With DFT-r2SCAN, we obtain for the (0 0 1) surface plane of LaFe$_{2}$AsN [Cmcm] (outermost layer a half-occupied layer of LaAs, subsurface Fe) a directionally averaged tensile surface stress of 0.9 N/m.

With DFT-r2SCAN, we obtain for the (1 2 1) surface plane of Li$_{3}$AuS$_{2}$ [Ibam] (outermost layer a half-occupied layer of Au, subsurface Li) a directionally averaged tensile surface stress of 0.0 N/m.